Calculated properties

Task: estimate the PBE+D3(BJ) result for CsKF<sub>2</sub> in P4/mmm (remark: doubtful: the cell and its end members may not have kept one structure).
Answer: CsF–KF mixing energy (Fm-3m endmembers as reference) 61.43 meV per atom